Simulation summary

A Co interstitial defect in zinc-blende gallium(III) arsenide [F-43m, no. 216] (net charge: +1, number of unpaired electrons: 2) was studied in DFT-r2SCAN, where its direction-independent on-site spring constant k of cobalt equals 2.8 eV/Å².
Within DFT-HSE06, a Co interstitial defect in cubic boron arsenide [F-43m, no. 216] (net charge: +1, number of unpaired electrons: 2) (remark: from a small supercell, whose images affect the defect strongly) is found to have a direction-independent on-site spring constant k of cobalt of 10.2 eV/Å².